DFT results

* La2PbSnO6 in R-3: HSE calculated min. direct gap 4.014 eV
* Ba3Zr2PbO9 in P-3m1, -1.5% biaxial strain in the (0001) plane: HSE calculated min. direct gap 4.897 eV
* Al₅PAsSb₃ in R3m: vdW-DF-cx calculated min. direct gap 0.436 eV
* Mg₂Ge₂PBi₃ in C2, applied [001]–[010] shear of +2.25%: M11 (remark: doubtful) calculated min. direct gap 3.821 eV
* HgCs₂GeSe₄ in I4̄2m, under uniaxial strain of -1.2% in the [110] direction: r²SCAN50+SOC calculated min. direct gap 4.720 eV
* MgCd₆Se₃Te₄ in R3m: HSEsol calculated min. direct gap 1.041 eV, directional harmonic mean hole mass ⟨1/m_h*⟩⁻¹ 0.298 mₑ
* PtSr₂H₄ in I4/mmm, biaxially strained by +2% in the (001) plane: N12-SX calculated min. direct gap 1.756 eV, energy relative to the unstrained structure 2.843 meV atom⁻¹, average in-plane stress (σ_xx + σ_yy)/2 (tensile > 0) 1.765 GPa
* MgAgAs-type PtTiGe, under uniaxial strain of -1% in the [001] direction: DSH calculated min. direct gap 2.440 eV
* Zn₃BeTe₄ in P4̄m2, biaxially strained by +2.4% in the (100) plane: HSE calculated min. direct gap 2.271 eV
* ZnSrAsI in R3̄m: rVV10 (remark: doubtful: the gap is so narrow that the bands may be crossed or inverted) calculated min. direct gap 0.159 eV
* TlY₂CsSe₄ in P6̄m2, +1% [0001] uniaxial strain, lateral dimensions fixed: HSE calculated min. direct gap 3.028 eV
* SnGe₂SiS₈ in P4̄: sX-LDA calculated min. direct gap 3.021 eV